Simulation summary

r2SCAN ΔSCF on r2SCAN+rVV10 geometries gives a surface N atom (bonded to 2 H and Si, and to Hf of the adsorbate; donating an H bond to N; level with the adsorbate-free surface's top heavy atom) beside the adsorbed product of the step Hf-N-H* + SiH2I2 → Hf-N-SiH2I* + HI (earlier: HfCl4 binds at N-H and loses Cl as HCl, then NH3 replaces the grafted group's Cl with NH2, releasing HCl (three times)) on Si3N4(0001) (β phase, NH2: 6.0 nm⁻², NH: 6.0 nm⁻²) (at a coverage of 0.67/nm²) (remark: its lab check passed, but had no case like this; the product may have lower forms) a core-level N 1s binding energy (from the vacuum level of the adsorbate-free surface, calibrated to one measured line) of 401.76 eV, a core-level N 1s binding-energy shift (relative to the substrate's own line) of 1.34 eV, an initial-state part of the N 1s shift (relative to the substrate's own line) of 0.65 eV and a final-state (screening) part of the N 1s shift (relative to the substrate's own line) of 0.69 eV.

HSE06 ΔSCF on r2SCAN+rVV10 geometries gives an N atom (in C6H18N3Zr; bonded to 2 C and Zr, and to Hf of the surface; one of 2 alike) of reacted Zr(NMe2)4 (split into C6H18N3Zr (on Hf and O) and C2H7N (with H from the slab, with no bond to the surface)) on (-111)-oriented monoclinic HfO2 after surface hydroxylation (2.3 × 10¹⁴ terminal and 2.3 × 10¹⁴ bridging OH groups/cm²) (at a coverage of 0.76/nm²) (remark: its lab check passed, but had no case like this; other products may be lower) a core-level N 1s binding energy (from the vacuum level of the adsorbate-free surface, calibrated to one measured line) of 403.11 eV.

r2SCAN ΔSCF on r2SCAN+rVV10 geometries predicts that an N atom (in C2H6N; bonded to 2 C, and to 2 Ru of the surface; one of 2 alike) of the adsorbed product of the step Ti(NMe2)3* → Ti(NMe2)2* + NMe2* (earlier: Ti(NMe2)4 dissociates at its bond to NMe2) on bare Ru(0001) (coverage 0.99 per nm²) (remark: its lab check passed, but had no case like this; the product may have lower forms) has a core-level N 1s binding energy (from the Fermi level, calibrated to one measured line) of 398.49 eV.

PBEsol ΔSCF on r2SCAN+rVV10 geometries predicts that an N atom (bonded to N and C, and to Ti of the surface) of intact adsorbed benzotriazole on bare TiN(100) (coverage 0.86 per nm²) (remark: its lab check passed, but had no case like this) has a core-level N 1s binding energy (from the Fermi level, calibrated to one measured line) of 399.45 eV and a core-level N 1s binding-energy shift (relative to the substrate's own line) of 2.01 eV.

r2SCAN ΔSCF on r2SCAN+rVV10 geometries gives an N atom (in C7H12HfN; bonded to 2 C and Hf; accepting an H bond from O) of the adsorbed product of the step O-Hf(C5H5)(NMe2)2* + H2 → O-HfH(C5H5)(NMe2)* + HNMe2 (earlier: HfCp(NMe2)3 binds at O-H and loses NMe2 as HNMe2) on α-cristobalite SiO2(101) with 4.9 Q³ silanols/nm² (at a coverage of 0.61/nm²) (remark: its lab check passed, but had no case like this; the product may have lower forms) a core-level N 1s binding energy (from the vacuum level of the adsorbate-free surface, calibrated to one measured line) of 403.74 eV.

PBEsol ΔSCF on r2SCAN+rVV10 geometries predicts that a surface N atom (bonded to 2 H and Al, and to Al of the adsorbate; donating 2 H bonds to N; level with the adsorbate-free surface's top heavy atom) beside the adsorbed product of the step N-H* + AlMe2Cl → N-AlMeCl* + CH4 on AlN(10-10) fully covered with Al-NH2 and N-H groups (one NH2 per top Al, one H per top N) (at a coverage of 1.08/nm²) (remark: its lab check passed, but had no case like this; the product may have lower forms) has a core-level N 1s binding energy (from the vacuum level of the adsorbate-free surface, calibrated to one measured line) of 402.69 eV and a core-level N 1s binding-energy shift (relative to the substrate's own line) of 1.75 eV.

r2SCAN ΔSCF on r2SCAN+rVV10 geometries gives an N atom (bonded to 2 C and Si) of intact adsorbed SiH(NMe2)3 on bare Si(100), with buckled dimers (p(2×2)) (coverage 0.85 per nm²) (remark: its lab check passed, but had no case like this; at best metastable, as a reacted form is lower) a core-level N 1s binding energy (from the vacuum level of the adsorbate-free surface, calibrated to one measured line) of 405.42 eV.

HSE06 ΔSCF on r2SCAN+rVV10 geometries gives an N atom (in C6H19AlN3; bonded to H, 2 C and Al; donating an H bond to O) of reacted Al(NMe2)3 (turned into C6H19AlN3 (with H from the slab, on Al and O)) on amorphous Al2O3 with 7.2 OH groups/nm² (at a coverage of 0.90/nm²) (remark: its lab check passed, but had no case like this; one small patch, and a learned potential made the glass; the surface is metastable, as it has a lower form; other products may be lower) a core-level N 1s binding energy (from the vacuum level of the adsorbate-free surface, calibrated to one measured line) of 406.08 eV.